According to r²SCAN, Ru$_3$Ge (space group Fm$\bar{3}$m, No. 225) has a density of 11.10 g cm⁻³, an average nearest-neighbour interatomic distance of 2.634 angstrom, an a of 6.082 angstrom and an average nearest-neighbor distance at the 8-coordinate Ru site of 2.634 angstrom.